With DD-PBE0 on r²SCAN+rVV10 geometries, we obtain for a (100) superlattice of anatase TiO2 and SnO2 (3 and 1 cation planes in turn, stress-free, space group Pmma) (remark: not checked against measurements) a computed bandgap energy of 3.80 eV. Calculations on Hf0.25Zr0.75O2:Al (12.5 cat%) in the monoclinic P21/c phase with compensating V_O on 3.12% of sites (fully relaxed Zr21Hf7Al4O62 supercell, one special quasi-random structure) with r²SCAN (remark: not checked against measurements) yield a computed bandgap energy (counting any defect levels) of 4.18 eV. With HSE06 on r²SCAN+rVV10 geometries, we obtain for a bilayer of GaSe-type Ga2SSe (S-Ga-Ga-Se from the bottom) on ZrS2 in AbC BccB stacking (sites lettered from the bottom, anions in capitals, strained to a common lattice) (remark: not checked against measurements) a computed bandgap energy of 1.46 eV. Calculations on antipolar orthorhombic Pbca Hf0.5Zr0.5O2 with a gadolinium cation fraction of 12.5% and a compensating oxygen-vacancy concentration of 3.12% of O sites (epitaxially strained to the (111) plane of the polar phase at -2% biaxial strain, in its own lowest-energy orientation, single Hf14Zr14Gd4O62 SQS) with HSE06 on r²SCAN+rVV10 geometries (remark: not checked against measurements; 4f levels left out) yield a computed bandgap energy (counting any defect levels) of 5.44 eV. With HSE06 on r²SCAN+rVV10 geometries, we obtain for polar orthorhombic HfO2 (space group Pca2_1) with 6.25% of the cations replaced by Sc and 3.12% of the anions replaced by H (stress-free, single Hf30Sc2O62H2 special quasirandom structure, collective polarization reversal through the Pbcm intermediate with oxygen crossing the cation planes) a computed bandgap energy (at the transition state) of 5.89 eV. With HSE06 on r²SCAN+rVV10 geometries, we obtain for vacancy-compensated Ba-doped Pca2₁ ZrO2, Ba on 6.25% of cation sites and vacancies on 3.12% of O sites (uniform cation-plane-crossing switching path through Pbcm (oxygen crosses), (001) film, ε_biax = +2%, one quasirandom Zr30Ba2O62 cell) a computed bandgap energy (at the transition state) of 4.77 eV. Calculations on AlN in the NaCl (B1) structure containing 6.25% magnesium and 2.08% molybdenum on the metal sites (fully relaxed Al44Mg3MoN48 supercell, one special quasi-random structure) with GGA-PBEsol (remark: the same calculation in HSE06 missed its lab check) yield a computed bandgap energy (counting any defect levels) of 0.83 eV. With r²SCAN, we obtain for AlN in the NaCl (B1) structure containing 12.5% zinc and 12.5% tin on the metal sites (fully relaxed Al36Zn6Sn6N48 supercell, one special quasi-random structure) (remark: the same calculation in HSE06 missed its lab check) a computed bandgap energy (counting any defect levels) of 2.94 eV. Calculations on monolayer CdCl2 on monolayer HfSe2 (parallel, AbC AbC stacking) (stacking notation starts at the bottom, capitals mark anions, common in-plane lattice imposed on the layers) with HSE06 on r²SCAN+rVV10 geometries (remark: not checked against measurements) yield a computed bandgap energy of 1.36 eV. Calculations on Pca2₁ HfO2 with Sr on 3.12% and Ta on 6.25% of the cation sites (zero stress, one Hf29Ta2SrO64 SQS supercell, coherent switching path through the t-phase) with HSE06 on r²SCAN+rVV10 geometries yield a computed bandgap energy (at the transition state) of 5.58 eV. Calculations on defective anatase TiO2 (12 f.u. cell, 4 Ti → Sb, 1 Ti vacancy) (relaxed to zero stress, lowest-energy configuration sampled, SG P1) with r²SCAN+rVV10 (remark: not checked against measurements) yield a computed bandgap energy of 3.12 eV. Calculations on ZnO in the flat-layer P6_3/mmc-type hexagonal structure (planarity imposed), cation sites 12.5% occupied by Ga and 6.25% vacant for charge neutrality (fully relaxed Zn39Ga6O48 supercell, one special quasi-random structure) with HSE06 on r²SCAN+rVV10 geometries (remark: this method missed its lab check) yield a computed bandgap energy (counting any defect levels) of 2.80 eV. With HSE06 on r²SCAN+rVV10 geometries, we obtain for the SnSSe-on-SnSe2 bilayer, AbC AbC stacked, with the SnSSe layer ordered Se-Sn-S upward (stacking notation starts at the bottom, capitals mark anions, common in-plane lattice imposed on the layers) (remark: not checked against measurements) a computed bandgap energy of 1.39 eV. With HSE06 on r²SCAN+rVV10 geometries, we obtain for vacancy-compensated Er-doped Pca2₁ HfO2, Er on 6.25% of cation sites and vacancies on 1.56% of O sites (uniform cation-plane-crossing switching path through Pbcm (oxygen crosses), (001) film, ε_biax = -2%, one quasirandom Hf30Er2O63 cell) (remark: 4f levels left out) a computed bandgap energy (at the transition state) of 4.56 eV. With optB86b-vdW, we obtain for MoS2, 6 layers, AbA/CaC/BcB/CaC/AbA/BcB stacking (stacking sequence read from the bottom up, capital letters denote anions) (remark: not checked against measurements) a computed bandgap energy of 0.93 eV. Calculations on rock salt GaN with Li on 4.17% of the cation sites and P on 4.17% of the cation sites (stress-free, one quasi-random Ga44Li2P2N48 cell) with HSE06 on r²SCAN+rVV10 geometries (remark: this method missed its lab check) yield a computed bandgap energy (counting any defect levels) of 2.26 eV. Calculations on vacancy-compensated Ca-doped Pca2₁ Hf0.75Zr0.25O2, Ca on 6.25% of cation sites and vacancies on 3.12% of O sites (fully relaxed Hf23Zr7Ca2O62 supercell, one special quasi-random structure) with HSE06 (remark: not checked against measurements) yield a computed bandgap energy (counting any defect levels) of 5.14 eV. With rev-vdW-DF2, we obtain for a bilayer of WSSe (S-W-Se from the bottom) on WSSe (Se-W-S from the bottom) in AbA BcB stacking (under a vertical pressure of 4 GPa, sites lettered from the bottom, anions in capitals) (remark: not checked against measurements) a computed bandgap energy of 0.82 eV. Calculations on antipolar orthorhombic Pbca HfO2 with a europium cation fraction of 18.8% and a compensating oxygen-vacancy concentration of 4.69% of O sites (fully relaxed Hf26Eu6O61 supercell, one special quasi-random structure) with r²SCAN (remark: not checked against measurements; a more distorted form of the stress-free antipolar phase is lower; 4f levels left out) yield a computed bandgap energy (counting any defect levels) of 4.40 eV. Calculations on vacancy-compensated Y-doped Pca2₁ HfO2, Y on 6.25% of cation sites and vacancies on 1.56% of O sites ((001) growth plane, +1% biaxial strain, disorder represented by a single quasi-random Hf30Y2O63 supercell) with r²SCAN (remark: not checked against measurements) yield a computed bandgap energy (counting any defect levels) of 3.91 eV. Calculations on wurtzite AlN with 16.7% Zn and 16.7% Zr on the cation sublattice ((0001) film, -3% biaxial strain, Al32Zn8Zr8N48 SQS cell, homogeneous polarization switching via the h-BN-like structure) with HSE06 on r²SCAN+rVV10 geometries yield a computed bandgap energy (at the transition state) of 2.81 eV. Calculations on Gd-doped layered hexagonal GaN (33.3% of cation sites, layers held flat) (in-plane cell vectors of the wurtzite phase's (0001) plane scaled by -2% biaxial strain, one special quasi-random Ga32Gd16N48 cell) with LDA (remark: the same calculation in HSE06 missed its lab check; 4f levels left out) yield a computed bandgap energy (counting any defect levels) of 1.11 eV. Calculations on Mn-doped wurtzite ZnO with Mn on 8.33% of cation sites (0 GPa, one Zn44Mn4O48 quasirandom supercell, spatially uniform +P to −P switching through P6_3/mmc) with HSE06 on r²SCAN+rVV10 geometries (remark: a structure has almost no gap, so the k-mesh may be too coarse) yield a computed bandgap energy (at the transition state) of 1.43 eV. Calculations on zinc blende AlN with Mg on 6.25% of the cation sites and compensating vacancies on 2.08% of the N sites (stress-free, one quasi-random Al45Mg3N47 cell) with r²SCAN+rVV10 (remark: the same calculation in HSE06 missed its lab check) yield a computed bandgap energy (counting any defect levels) of 1.42 eV.